{"compound": "AgCoMo6", "space_group": "Pm-3, no. 200", "system": "In replacing Ag, substituted fraction x = 1/4", "method": "GGA-PBEsol", "substitution energy [eV]": -0.64}
{"compound": "Sn3In7", "space_group": "P63mc, no. 186", "system": "Hg replacing In (6-fold site), substituted fraction x = 1/28", "method": "MACE-MPA-0 (machine-learned potential)", "substitution energy [eV]": -0.04}
{"compound": "α-cristobalite GeO2", "space_group": "P41212", "system": "Ir substituting for Ge, 1 in 8", "method": "TPSS", "remark": "doubtful: it includes the strain energy of another functional's geometry", "substitution energy [eV]": 5.24}
{"compound": "SnPSe3", "space_group": "P21/c", "system": "Ga substituting for Sn, 1 in 8", "method": "HSE", "substitution energy [eV]": 1.01}